DFT results

Within r2SCAN+rVV10, a trigonal lanthanum oxide (0001)/tetragonal yttrium orthovanadate (110) junction is found to have an ideal work of separation (W_sep) of 1.18 J/m2, a minimum atom–atom distance between film and substrate of 2.15 angstrom and a potential step due to the interface dipole of -1.27 eV.
Within r2SCAN+rVV10, a cubic sodium fluoride (100)/cubic magnesium stannide (110) junction is found to have an ideal work of separation (W_sep) of 0.359 J/m2, a minimum atom–atom distance between film and substrate of 1.99 angstrom and a potential step due to the interface dipole of -2.62 eV.
an orthorhombic Ag3Sn(100)/cubic strontium oxide (100) junction was studied in r2SCAN+rVV10 (remark: this method failed a lab check: work of separation), where its ideal work of separation (W_sep) equals 0.701 J/m2.
Fd-3m Ge(100) on Pna21 MgSiN2(100) was studied in r2SCAN+rVV10, where its ideal work of separation (W_sep) equals 1.69 J/m2, its minimum atom–atom distance between film and substrate equals 1.90 angstrom and its potential step due to the interface dipole equals 0.654 eV.
a cubic barium fluoride (110)/tetragonal zinc fluoride (110) junction was studied in r2SCAN+rVV10, where its ideal work of separation (W_sep) equals 0.514 J/m2, its minimum atom–atom distance between film and substrate equals 1.98 angstrom and its potential step due to the interface dipole equals -2.02 eV.
Within r2SCAN+rVV10, a cubic TiTc(110)/cubic zinc sulfide (110) junction (remark: this method failed a lab check: work of separation) is found to have an ideal work of separation (W_sep) of 2.41 J/m2.
P42/mnm RuO2(110) on Fm-3m Ag(100) was studied in r2SCAN+rVV10, where its ideal work of separation (W_sep) equals 1.51 J/m2, its minimum atom–atom distance between film and substrate equals 2.06 angstrom and its contact potential difference Φ(film) − Φ(substrate) equals 1.22 eV.
a cubic hafnium dodecaboride (110)/cubic titanium nickel tin (110) junction was studied in r2SCAN+rVV10 (remark: this method failed a lab check: work of separation), where its ideal work of separation (W_sep) equals 3.74 J/m2.